Computed values

| Formula | Symmetry | Method | Remark | ΔH_mix relative to Ba2Li2HfS5 (C2/m) and Ba2Ag2HfS5 (C2/m) [meV per atom] |
|---|---|---|---|---|
| Hf2AgLi3Ba4S10 | P1 | PBE0 | doubtful: it includes the strain energy of another functional's geometry | -0.169 |
| Hf2Ag3LiBa4S10 | P1 | PBEsol | doubtful: the cell and its end members may not have kept one structure | 2.774 |